{"formula": "Ni on Pt's site in free-standing monolayer 1T-PtS2", "xc": "dielectric-dependent range-separated hybrid r²SCAN", "remark": "the defect holds the carrier little better than the perfect sheet does; such values missed their lab check", "trap level Et − Ev (−1/−2) [eV]": 3.21, "trap depth Ec − Et (−1/−2) [eV]": -0.05, "vacuum-referenced (-1/-2) charge transition level [eV]": -4.05}
{"formula": "monoclinic Ga2O3", "case": "Mg_Ga–H_i center, charge +1, spin 1/2, on the Ga site with 6 O at a mean 2.00 Å, about C1 symmetry, nucleus: O with 2 Ga at 1.92 to 2.11 Å and 1 Mg at 2.13 Å, with the most spin", "xc": "r²SCAN on HSE06 geometries", "eQV_zz/h at the ¹⁷O nucleus [MHz]": -11.2, "Voronoi spin population of the atom [electrons]": 0.740}